Simulation summary

[DFT-r2SCAN] sulfur interfacial diffusion at the coincidence-lattice interface of Cu(111) against Ta-terminated WC-type TaN(0001), 4:3 supercell match, relative rotation 30°, with the strain (-0.6% and -0.6%) applied to TaN (remark: this method missed its lab check; an idealized interface): energy of the substitutional S above the most stable state of S there = 0.03 eV, energy of the pair of substitutional S and a vacancy on Cu sites above the most stable state of S there = 0.00 eV